DFT results

Q: What does HSE06 on r2SCAN geometries give for an O atom (bonded to 1 In, 1 Ga and 2 Zn; 2.99 Å from the defect) at interstitial H (charge +1; as a hydroxyl; nearest metals Ga at 2.4 Å, Zn at 2.5 Å, Zn at 2.7 Å, Zn at 2.8 Å and Ga at 3.0 Å) in am-InGaZnO4 (remark: such values missed their lab check; a learned potential made the glass)?
A: The C_Q(¹⁷O) is -2.47 MHz.